Simulation summary

formula & space group & system & functional & result \\
\hline
Ti3Co3NiPtAl2 & Cm & - & PET-OMat-S (machine-learned potential) & volume 13 Å³/atom \\
RhCo$_5$Al$_6$ & P4/mmm, #123 & $\mathrm{Sn_{Al}}$ center (site 1 of 3), on 1 of 24 sublattice sites & DFT (PBEsol) & density of states within about 0.4 eV of the Fermi level 0.492 states/eV per atom; spin polarisation near the Fermi level 2.57 %; net spin moment of the cell 0.684 μB; largest spin moment on one atom 0.178 μB \\
SrAg$_2$GeS$_4$ & Pmn2$_1$, #31 & - & SevenNet-l3i5 (machine-learned potential) & bulk modulus 43 GPa \\
titanium orthosilicate & P$\bar{4}$2$_1$m, #113 & - & DFT (PBEsol) & hole mass (harmonic mean over directions) 1.834 m_e \\